Calculated properties

BaAgLiSe2 [Cmme] was studied in LDA (remark: doubtful: it includes the strain energy of another functional's geometry), where its formation enthalpy equals -1.13 eV atom⁻¹.
HfZr5C6 (hafnium zirconium carbide) [P6/mmm] was studied in SevenNet-0 (machine-learned potential), where its formation enthalpy equals -0.01 eV atom⁻¹.
Lu8Fe2InGa5 [I4/mmm] was studied in PET-OMat-S (machine-learned potential), where its formation enthalpy equals -0.40 eV atom⁻¹.
CoPtAl2 [P1] was studied in HSE (remark: doubtful: it includes the strain energy of another functional's geometry), where its formation enthalpy equals -0.85 eV atom⁻¹.
the Cr-Ru-Rh-Zn compound Cr2Ru3Rh3Zn4 [Pmmm] was studied in GGA-PBEsol, where its formation enthalpy equals -0.09 eV atom⁻¹.
Within N12, ordered Mg0.25Cd0.25Hg0.5Se [R3m] (ordering with R3m symmetry, 30% of pairs unlike) (remark: doubtful: it includes the strain energy of another functional's geometry) is found to have a formation enthalpy of -0.47 eV atom⁻¹.
the Co-Au-Ag-In compound CoAuAgIn [F-43m] was studied in BLYP (remark: not the ground state), where its formation enthalpy equals 0.20 eV atom⁻¹.
ZrVSi (zirconium vanadium silicide) [P-62m] was studied in GGA-PBEsol, where its formation enthalpy equals -0.71 eV atom⁻¹.
Within mBEEF, the Li-Zr-Pd-In compound LiZrPdIn [P-43m] is found to have a formation enthalpy of -0.60 eV atom⁻¹.
Zr3WSe6 (zirconium tungsten selenide) [R-3] was studied in N12, where its formation enthalpy equals -0.98 eV atom⁻¹.
the Ca-In-Sn compound CaInSn [P6_3/mmc] was studied in WC (remark: doubtful: it includes the strain energy of another functional's geometry), where its formation enthalpy equals -0.46 eV atom⁻¹.
Sr2ZrIrO6 (strontium zirconium iridium oxide) [C2/m] was studied in BEEF-vdW (remark: doubtful: it includes the strain energy of another functional's geometry), where its formation enthalpy equals -2.53 eV atom⁻¹.
Within HSE, WTiTe4 (tungsten titanium telluride) [Cmm2] (remark: doubtful: it includes the strain energy of another functional's geometry) is found to have a formation enthalpy of -0.36 eV atom⁻¹.
Within LDA, TaIr7 [Fm-3m] (remark: doubtful: it includes the strain energy of another functional's geometry) is found to have a formation enthalpy of -0.27 eV atom⁻¹.
ZrW2MoSi4 (zirconium tungsten molybdenum silicide) [C2/m] was studied in GGA-PBEsol, where its formation enthalpy equals -0.10 eV atom⁻¹.
Within LDA, ordered In0.75Al0.25Sb [R-3m] (remark: doubtful: it includes the strain energy of another functional's geometry) is found to have a formation enthalpy of -0.01 eV atom⁻¹.
Within AM05, C2H6Zn [P2_1/c] (remark: doubtful: it includes the strain energy of another functional's geometry) is found to have a formation enthalpy of -0.02 eV atom⁻¹.
CsReF6 [R-3] was studied in r²SCAN, where its formation enthalpy equals -2.58 eV atom⁻¹.
Within GGA-PBEsol, Zr4Mn2Ir4NiPtAl4 [I-42m] is found to have a formation enthalpy of -0.74 eV atom⁻¹.
HgAl2O4 (mercury aluminum oxide) [P-42m] was studied in PBEsol+D3 (remark: doubtful: it includes the strain energy of another functional's geometry), where its formation enthalpy equals -2.14 eV atom⁻¹.
Within BEEF-vdW, CaPtAl4Ge2 [R-3m] is found to have a formation enthalpy of -0.55 eV atom⁻¹.
the Rh-Pd-In compound RhPdIn2 [Fm-3m] was studied in PET-OMat-S (machine-learned potential), where its formation enthalpy equals -0.42 eV atom⁻¹.
Within RPA@r2SCAN, Sc2O (scandium oxide) [I4_1/amd] is found to have a formation enthalpy of -2.08 eV atom⁻¹.
Ni2B (nickel boride) [P6_3/mmc] was studied in r²SCAN, where its formation enthalpy equals -0.07 eV atom⁻¹. When Ni2B (tetragonal, I4/mcm) is measured, the formation enthalpy is -63.8 kJ/mol (298 K).